Compound & Symmetry & System & Theory & Remark & Result \\
\hline
USbS & P4/nmm & - & r2SCAN & - & magnitude of the S quadrupole coupling constant 5.05 MHz; highest NQR transition frequency for S 2.52 MHz \\
AgPd$_2$Se$_3$ & P$\bar{3}$m1 & - & r2SCAN & - & bulk modulus B$_0$ 62 GPa \\
Cs$_3$SbSe$_3$ & P2$_1$3 & - & r2SCAN+rVV10 & - & avg. Bader charge (Cs) 0.78 e; avg. Bader charge (Sb) 0.78 e; avg. Bader charge (Se) -1.04 e \\
Br$_6$Fr$_3$V & R$\bar{3}$c & - & r2SCAN+U+rVV10 & - & electric field gradient (EFG) V$_{zz}$ at francium nuclei -13.2 ×10²¹ V/m²; electric field gradient asymmetry η at the francium nucleus 0.52; electric field gradient (EFG) V$_{zz}$ at vanadium nuclei 7.11 ×10²¹ V/m²; electric field gradient asymmetry η at the vanadium nucleus 0.00; magnitude of the V quadrupole coupling constant 8.94 MHz; highest NQR transition frequency for V 1.92 MHz \\
Au$_4$Ir$_3$La$_8$Pd & R$\bar{3}$m & - & r2SCAN & - & ε$_2$^inter(0.5 eV) 47; ε$_2$^inter(0.75 eV) 19; ε$_2$^inter(1 eV) 20; ε$_2$^inter(1.25 eV) 28; ε$_2$^inter(1.5 eV) 32; ε$_2$^inter(2 eV) 12 \\
Tl2Sn2Se3 & C2/m & 119Sn Mössbauer spectrum & r2SCAN+rVV10 & - & isomeric shift of Sn referred to CaSnO$_3$ or SnO$_2$ 3.33 mm/s; Sn Mössbauer ΔE$_Q$ 1.17 mm/s; electric field gradient (EFG) V$_{zz}$ at tin nuclei -14.1 ×10²¹ V/m²; electric field gradient asymmetry η at the tin nucleus 0.01 \\
Ba$_5$In$_6$Sr & Immm & - & r2SCAN & - & bulk modulus B$_0$ 24 GPa \\
Ag$_6$CaPd$_6$ & Immm & - & r2SCAN & - & formation energy from the elements -0.19 eV/atom \\
CS$_2$V$_6$ & C2/m & - & r2SCAN & - & stiffness coefficient c$_{46}$ -16.7 GPa \\
Ir$_3$La$_6$O & Cmc2$_1$ & - & r2SCAN & - & bulk modulus B$_0$ 64 GPa \\
Er$_2$S$_5$Zr & Pnma & - & r2SCAN & 4f levels left out & band gap pressure coefficient -15.6 meV/GPa; calculated dE_g/d ln V 1.45 eV; calculated dE_g^dir/d ln V 1.45 eV; inverse volume compressibility 92.8 GPa \\
HfRhGa4 & Cmcm & - & r2SCAN & - & mean Hf Bader volume 15.6 Å³; mean Rh Bader volume 18.9 Å³; mean Ga Bader volume 16.1 Å³ \\
SrHfS3 & R-3 & - & r2SCAN + spin-orbit coupling & - & SO split-off energy 0.17 eV; SOC-induced valence-band spin splitting 0.00 meV; valence-band spin-splitting coefficient α 0.00 eV Å; CB spin splitting 0.00 meV; spin-splitting parameter α of the conduction band 0.00 eV Å \\
CoCuO$_7$P$_2$ & P1 & - & r2SCAN+U & - & AFM ordering temperature (T$_N$) 40 K; magnetic transition temperature (MFA) 56 K; Weiss temperature -28 K; spin wave (SW) bandwidth W$_{SW}$ 39 meV; maximum magnon velocity 5.1 km/s; minimum magnon velocity v$_{min}$ 1.6 km/s \\
Ag2BiScS4 & P2/m & - & r2SCAN & - & band gap pressure coefficient -75.6 meV/GPa; calculated dE_g/d ln V 5.06 eV; calculated dE_g^dir/d ln V 5.22 eV; inverse volume compressibility 67.0 GPa \\
Ga$_2$In$_{12}$Sn$_5$ & C2/m & - & r2SCAN & - & mean atomic volume 26.8 Å^3/atom \\
CuMo$_3$NPt & P2$_1$3 & - & r2SCAN & - & magnitude of the Cu quadrupole coupling constant 9.47 MHz; highest NQR transition frequency for Cu 4.74 MHz; electric field gradient (EFG) V$_{zz}$ at nitrogen nuclei 0.38 ×10²¹ V/m²; electric field gradient asymmetry η at the nitrogen nucleus 0.00; magnitude of the N quadrupole coupling constant 0.188 MHz; highest NQR transition frequency for N 0.141 MHz \\
Sc4Sb2AsTe & P2/m & - & r2SCAN & - & interband ε$_2$ averaged over 800–2500 nm 8.8 \\
H$_2$MnO$_8$S$_2$ & P2$_1$/c & - & r2SCAN+U & - & ratio of bulk to shear moduli (K/G) 1.79; speed of longitudinal sound waves 4.54 km/s; S-wave velocity V$_S$ 2.57 km/s; mean sound velocity v$_m$ 2.85 km/s; T$_D$ 370 K; minimum lattice contribution to the thermal conductivity 1.0 W/mK \\
B$_2$F$_8$Ra & C2/m & - & r2SCAN & - & avg. Bader charge (Ra) 1.85 e; avg. Bader charge (B) 2.52 e; avg. Bader charge (F) -0.86 e \\
CoCsH$_6$K$_2$ & R$\bar{3}$ & - & r2SCAN & - & mean Cs Bader volume 35.7 Å³; mean K Bader volume 21.3 Å³; mean Co Bader volume 12.8 Å³; mean H Bader volume 10.5 Å³ \\
BaIn$_2$Y$_2$ & P4/mbm & - & r2SCAN & - & electric field gradient (EFG) V$_{zz}$ at indium nuclei -13.8 ×10²¹ V/m²; electric field gradient asymmetry η at the indium nucleus 0.83; magnitude of the In quadrupole coupling constant 257 MHz; highest NQR transition frequency for In 40.4 MHz \\
CaFe2O4-type BaLa$_2$O$_4$ & - & - & r2SCAN & - & average electron effective mass 0.91 m0 \\
Co$_2$Ge$_4$La$_3$ & C2/m & - & r2SCAN & - & plasma energy 1.49 eV; Fermi-surface rms average of v$_F$ 1.83 ×10⁵ m/s; product of electrical resistivity ρ and carrier mean free path λ 45.2 ×10⁻¹⁶ Ω m²; lowest Drude plasma frequency 1.38 eV; maximum Drude plasma frequency 1.56 eV; resistivity–mean free path product along the best axis 39.9 ×10⁻¹⁶ Ω m² \\